DFT results

Crystal & Symmetry & Case & Theory & Result \\
\hline
(1 1 1) L12 TiCo$_{3}$ surface & - & TiCo$_{3}$-terminated, with TiCo$_{3}$ beneath & r2SCAN meta-GGA & tensile surface stress averaged over directions 2.1 N/m \\
monoclinic TiSnO$_{3}$ & P2$_{1}$/m & In dopant on a Sn site (In$_{\mathrm{Sn}}$) & r2SCAN+rVV10 with HSE06 band edges & zero phonon line (electron capture at charge 0) 1.83 eV; relaxation energy (electron capture at charge 0) 0.86 eV; mean phonon energy (electron capture at charge 0) 43 meV; lower bound on the Huang Rhys factor (electron capture at charge 0) 19.9; classical barrier to nonradiative capture (electron capture at charge 0) 0.27 eV; emission peak if radiative (electron capture at charge 0) 0.97 eV \\